r2SCAN run on amorphous indium gallium zinc oxide with an atomic ratio of In:Ga:Zn = 2:1:3, O atom (neighbours Zn at 1.96 Å (which has 3 O), Zn at 2.01 Å (4 O), In at 2.21 Å (5 O), In at 2.23 Å (5 O); 3.14 Å from the defect) at an O vacancy with one H 3.5 Å away (charge 0; as H on metal; the missing O was bonded to 1 Ga and 3 Zn; the metals nearest to the vacant site are Zn at 1.6 Å, Zn at 2.0 Å, Zn at 2.0 Å, Zn at 2.2 Å and Zn at 3.2 Å) (remark: not checked against measurements; a learned potential made the glass; this form is never the stable one in HSE06) finished: ¹⁷O isotropic hyperfine coupling constant = -44.6 MHz, ¹⁷O hyperfine coupling A_xx (smallest-magnitude principal value) = -35.3 MHz, principal ¹⁷O HFCC (middle in magnitude) = -35.4 MHz, ¹⁷O hyperfine principal value (largest in magnitude) = -63.1 MHz
r2SCAN run on amorphous InGaZnO4 of low density (5.53 g/cm³), O atom (neighbours Zn at 1.95 Å (which has 4 O), In at 2.17 Å (3 O), In at 2.19 Å (5 O), In at 2.25 Å (5 O); 2.82 Å from the defect) at an O vacancy holding one H (charge 0; as H on metal; the missing O was bonded to 4 In; nearest metals In at 2.2 Å, In at 2.3 Å, In at 2.6 Å, In at 2.7 Å and Ga at 3.6 Å) (remark: not checked against measurements; a learned potential made the glass; this form is never the stable one in HSE06) finished: ¹⁷O isotropic hyperfine coupling constant = -91.0 MHz, ¹⁷O hyperfine coupling A_xx (smallest-magnitude principal value) = -73.0 MHz, principal ¹⁷O HFCC (middle in magnitude) = -73.0 MHz, ¹⁷O hyperfine principal value (largest in magnitude) = -127 MHz
HSE06 on r2SCAN geometries run on amorphous indium gallium zinc oxide with an atomic ratio of In:Ga:Zn = 5:1:6, O atom (neighbours Zn at 1.88 Å (which has 3 O), Zn at 2.01 Å (4 O), Zn at 2.02 Å (4 O), Zn at 2.10 Å (4 O); 2.3 Å from the defect) at an O vacancy with one H 4.0 Å away (charge 0; as H on metal; the missing O was bonded to 4 Zn; the metals nearest to the vacant site are Zn at 1.7 Å, Zn at 1.9 Å, Zn at 2.0 Å, In at 2.5 Å and Zn at 3.2 Å) (remark: not checked against measurements; a learned potential made the glass; it may ionize in a larger cell; this form is never the stable one in HSE06) finished: ¹⁷O isotropic hyperfine coupling constant = -32.4 MHz, ¹⁷O hyperfine coupling A_xx (smallest-magnitude principal value) = -21.4 MHz, principal ¹⁷O HFCC (middle in magnitude) = -21.6 MHz, ¹⁷O hyperfine principal value (largest in magnitude) = -54.2 MHz
r2SCAN run on amorphous Ga-Zn oxide (Ga:Zn = 2:1), O atom (neighbours Ga at 1.87 Å (which has 4 O), Ga at 1.94 Å (3 O), Zn at 1.94 Å (3 O); 2.87 Å from the defect) at an O vacancy (charge +1; the missing O was bonded to 2 Ga and 1 Zn; nearest metals Ga at 1.9 Å, Zn at 2.5 Å, Zn at 2.9 Å, Ga at 3.2 Å and Ga at 3.5 Å) (remark: not checked against measurements; a learned potential made the glass; this form is never the stable one in HSE06) finished: ¹⁷O isotropic hyperfine coupling constant = -156 MHz, ¹⁷O hyperfine coupling A_xx (smallest-magnitude principal value) = -145 MHz, principal ¹⁷O HFCC (middle in magnitude) = -146 MHz, ¹⁷O hyperfine principal value (largest in magnitude) = -177 MHz
r2SCAN run on amorphous indium gallium zinc oxide with an atomic ratio of In:Ga:Zn = 1:2:1, O atom (neighbours Zn at 1.91 Å (which has 4 O), Ga at 1.94 Å (4 O), Zn at 2.14 Å (5 O), In at 2.15 Å (6 O); 3.27 Å from the defect) at an O vacancy with two H 2.4 and 2.7 Å away (charge +1; as H2; the missing O was bonded to 1 In, 1 Ga and 1 Zn; the metals nearest to the vacant site are Ga at 2.0 Å, Zn at 2.0 Å, In at 2.9 Å, Ga at 3.1 Å and Ga at 3.2 Å) (remark: not checked against measurements; a learned potential made the glass; this form is never the stable one in HSE06) finished: ¹⁷O isotropic hyperfine coupling constant = -28.0 MHz, ¹⁷O hyperfine coupling A_xx (smallest-magnitude principal value) = -20.0 MHz, principal ¹⁷O HFCC (middle in magnitude) = -20.1 MHz, ¹⁷O hyperfine principal value (largest in magnitude) = -44.0 MHz
LAK on r2SCAN geometries run on In-Zn-O in the amorphous phase (In:Zn at. ratio 2:1), O atom (neighbours In at 2.14 Å (which has 5 O), In at 2.23 Å (6 O), In at 2.30 Å (6 O), In at 2.33 Å (4 O); 2.84 Å from the defect) at an O vacancy with one H 3.3 Å away (charge 0; as H on metal; the missing O was bonded to 1 In and 2 Zn; the metals nearest to the vacant site are In at 2.0 Å, In at 2.0 Å, In at 2.6 Å, In at 2.7 Å and In at 3.8 Å) (remark: not checked against measurements; a learned potential made the glass; it may ionize in a larger cell; this form is never the stable one in HSE06) finished: ¹⁷O isotropic hyperfine coupling constant = -53.1 MHz, ¹⁷O hyperfine coupling A_xx (smallest-magnitude principal value) = -44.1 MHz, principal ¹⁷O HFCC (middle in magnitude) = -44.3 MHz, ¹⁷O hyperfine principal value (largest in magnitude) = -70.9 MHz
HSE06 on r2SCAN geometries run on amorphous indium gallium zinc oxide with an atomic ratio of In:Ga:Zn = 1:1:2, O atom (neighbours Ga at 1.87 Å (which has 4 O), Zn at 1.90 Å (3 O), In at 2.25 Å (6 O); 3.27 Å from the defect) at an O vacancy holding one H (charge 0; as H on metal; the missing O was bonded to 1 In, 1 Ga and 2 Zn; nearest metals In at 1.6 Å, Zn at 2.3 Å, Zn at 2.4 Å, Ga at 2.4 Å and Ga at 3.5 Å) (remark: not checked against measurements; a learned potential made the glass; this form is never the stable one in HSE06) finished: ¹⁷O isotropic hyperfine coupling constant = -25.7 MHz, ¹⁷O hyperfine coupling A_xx (smallest-magnitude principal value) = -14.2 MHz, principal ¹⁷O HFCC (middle in magnitude) = -14.3 MHz, ¹⁷O hyperfine principal value (largest in magnitude) = -48.5 MHz
HSE06 on r2SCAN geometries run on In-Zn-O in the amorphous phase (In:Zn at. ratio 1:1), O atom (neighbours Zn at 1.99 Å (which has 4 O), Zn at 2.01 Å (4 O), In at 2.01 Å (3 O); 3.89 Å from the defect) at an O vacancy holding one H (charge 0; as H on metal; the missing O was bonded to 1 In and 2 Zn; nearest metals Zn at 1.6 Å, In at 2.1 Å, Zn at 2.3 Å, In at 2.9 Å and Zn at 3.4 Å) (remark: not checked against measurements; a learned potential made the glass; this form is never the stable one in HSE06) finished: ¹⁷O isotropic hyperfine coupling constant = -19.3 MHz, ¹⁷O hyperfine coupling A_xx (smallest-magnitude principal value) = -5.8 MHz, principal ¹⁷O HFCC (middle in magnitude) = -6.5 MHz, ¹⁷O hyperfine principal value (largest in magnitude) = -45.6 MHz
LAK on r2SCAN geometries run on amorphous In-Ga-Zn oxide (In:Ga:Zn = 4:2:3), O atom (neighbours Ga at 1.86 Å (which has 3 O), Zn at 2.04 Å (4 O), In at 2.21 Å (5 O), In at 2.29 Å (6 O); 3.42 Å from the defect) at an O vacancy holding one H (charge 0; as H on metal; the missing O was bonded to 1 In, 1 Ga and 2 Zn; nearest metals Zn at 1.8 Å, Ga at 1.9 Å, Zn at 2.1 Å, In at 2.6 Å and Zn at 3.3 Å) (remark: not checked against measurements; a learned potential made the glass; it may ionize in a larger cell; this form is never the stable one in HSE06) finished: ¹⁷O isotropic hyperfine coupling constant = -94.0 MHz, ¹⁷O hyperfine coupling A_xx (smallest-magnitude principal value) = -85.0 MHz, principal ¹⁷O HFCC (middle in magnitude) = -86.0 MHz, ¹⁷O hyperfine principal value (largest in magnitude) = -109 MHz